Calculations on Sr3Cu4Ga2 (C2/m) with r2SCAN yield a formation energy from the elements of -0.24 eV/atom. With r2SCAN+rVV10 shifted to the HSE06 gap, we obtain for As1 Na2 Rb1 S4 (I-42m) a real part of the refractive index at 589 nm with the electric field perpendicular to c of 2.04 and a c-axis refractive index at 589 nm of 2.01.